{"compound": "Ru", "space_group": "No. 194", "system": "ordered Li-for-Ru substitution (1 per 16 Ru sites), cell formula Ru₁₅Li, SG P6̄m2, charge 0, tensile axis [0001], other σij = 0", "method": "r²SCAN", "remark": "run without spin, though a magnetic state lies lower at the highest stress", "interatomic distance for the most elongated Ru–Ru neighbor pair under 12.5% tensile strain [angstrom]": 3.039, "interatomic distance for the most elongated Ru–Ru neighbor pair under 15% tensile strain [angstrom]": 3.126, "interatomic distance for the most elongated Ru–Ru neighbor pair under 17.5% tensile strain [angstrom]": 3.207, "interatomic distance for the most elongated Ru–Ru neighbor pair under 20% tensile strain [angstrom]": 3.285}